{"compound": "MnMo₂Hf", "space_group": "#225", "method": "r²SCAN", "energy of formation [eV per atom]": 0.20}
{"compound": "AlSi₃N₅", "space_group": "#36", "method": "r²SCAN", "density [g/cm³]": 3.18, "energy above competing phases [meV/atom]": 131, "cohesive energy [eV/atom]": 5.84}
{"compound": "Al₄Mo₃B₂", "space_group": "#12", "method": "r²SCAN", "energy of formation [eV per atom]": -0.38}
{"compound": "WBi₂Te₅", "space_group": "#2", "method": "r2SCAN+rVV10", "density [g/cm³]": 7.97, "energy above competing phases [meV/atom]": 43, "cohesive energy [eV/atom]": 3.42, "states at Fermi level [per eV per atom]": 0.06}
{"compound": "InCoF₇", "space_group": "#8", "method": "r2SCAN+U+rVV10", "net moment [μB per atom]": 0.00}
{"compound": "Mn₄CrVGe₂C₂", "space_group": "#38", "method": "r²SCAN", "density [g/cm³]": 6.90, "energy above competing phases [meV/atom]": 86, "cohesive energy [eV/atom]": 4.56, "states at Fermi level [per eV per atom]": 0.42}
{"compound": "MoF₆·H₂O", "space_group": "#5", "method": "HSE06", "calculated band gap [eV]": 4.64}
{"compound": "AlInLi₂Te₄", "space_group": "#82", "method": "r2SCAN+rVV10", "bulk modulus [GPa]": 30}